Computed values

Within DFT (LDA), 1T-TaS2 [P-3m1] (-1.2% biaxial strain in the (0001) plane) is found to have a calculated energy gap of 0.00 eV.
MoCuAl [Fmmm] was studied in HSEsol, where its calculated energy gap equals 0.00 eV.
Lu1 S4 Ta1 [C2/c] was studied in HSE12+SOC, where its calculated energy gap equals 1.40 eV.
Within B3LYP+SOC, CdIn2GeSbAs3 [Cm] (-1.5% uniaxial strain along [010]) is found to have a calculated energy gap of 0.44 eV.
Within TM, Ca1 Sb1 [P63/mmc] is found to have a calculated energy gap of 0.00 eV.
Cd2 Mg3 Te6 Zn1 [P-4m2] was studied in SCAN+rVV10, where its calculated energy gap equals 1.81 eV.
Within hybrid DFT (HSE06), Hf2 Sb3 Sn1 [P-4m2] ((100)-plane biaxial strain: +2.25%) is found to have a calculated energy gap of 0.00 eV.
Within TM, Ag1 Sc1 Te2 [P-421m] is found to have a calculated energy gap of 0.53 eV.